First-principles data

| compound | space group | functional | formation enthalpy [eV atom⁻¹] |
|---|---|---|---|
| AlTi2TaB | P4/mmm, tetragonal | PET-MAD-S 1.6 (machine-learned potential) | -0.4 |
| ordered PdIn0.5Ga0.5 | P4/mmm, tetragonal | HSE06 hybrid DFT | -0.7 |